First-principles data

crystal, symmetry, system, method, remark, result
amorphous In-Ga oxide (In:Ga = 1:2), -, "defect-free, quenched sample 2", r2SCAN ΔSCF, such values missed their lab check; a learned potential made the glass, change in the mean binding-energy difference O 1s less In 3d (relative to crystalline In2O3) 0.22 eV; change in the mean binding-energy difference O 1s less Ga 2p (relative to crystalline β-Ga2O3) -0.23 eV
a free-standing (0001) film of 6 cation layers cut from wurtzite (P63mc) AlN, -, "2×2 cell, with 4 × (Cl⁻ added on the positive face and H⁺ added on the negative face) per 33 Å² cell", r2SCAN+rVV10, not checked against measurements, mean bond length of NH bound to 3 cations (at the polarization's negative face) 1.90 Å; mean Bader charge of NH bound to 3 cations (at the polarization's negative face) -1.73 e
amorphous Si₃N₄ with 4.3 NH₂ and 4.3 NH per 100 Å² of surface, -, "dimethylbis(methylcyclopentadienyl)hafnium adsorbed, cell footprint 2.33 nm²", ωB97M-V//r2SCAN+rVV10, not checked against measurements; one patch of a glass that a learned potential made; the slab has a lower form, molecular adsorption energy (negative if bound) -0.97 eV
Cu, "Fm-3m, cubic", "substitutional Pd dopant, 108-atom host supercell", DFT-r2SCAN, -, Bader charge of Pd -0.41 e; shortest Pd-Cu distance 2.57 Å; displacement of Pd off the lattice site 0.00 Å; coordination number of Pd 12; relaxation volume 4.3 Å³; isotropic value of the elastic dipole tensor 4.3 eV